Within HISS, Pb2SnSSe2 in P-3m1, trigonal ((10-10)-plane biaxial strain: -1%) is found to have a calculated smallest direct gap of 0.432 eV, an energy relative to the unstrained cell of 1.709 meV/atom and a mean in-plane stress, positive in tension of -1.000 GPa.